First-principles data

- γ-InSe (R3m) with 2 at.% of the In sublattice occupied by Zn (3.4×10^20 cm^-3), bulk layered material, dopants in the neutral charge state, periodically repeated, on the site beside 3 Se and 1 In below the midplane of its layer (along z), pristine-host r2SCAN+rVV10 cell, 3m point symmetry, without SOC: r2SCAN on r2SCAN+rVV10 geometries (remark: the same calculation in HSE06 missed its lab check; another form is close in energy, and other methods may prefer it) calculated change in the gap between the host-like VBM and CBM on doping -0.036 eV
- tetragonal SrTiO3 (space group I4/mcm), cobalt dopant on a titanium site, charge -2, spin 3/2, about Ci symmetry, nucleus: O with 1 Ti at 1.81 Å, 1 Co at 2.05 Å and 4 Sr at 2.70 to 2.79 Å, 2.05 Å from the atom with the most spin, mean of 6 alike: r2SCAN on HSE06 geometries (remark: some of the distortion may be the host's own; in a test radical the isotropic part was over 25% off the all-electron value) a_iso(¹⁷O) -17.7 MHz, uniaxial hyperfine constant b of the oxygen-17 nucleus (A∥ = a + 2b) -2.43 MHz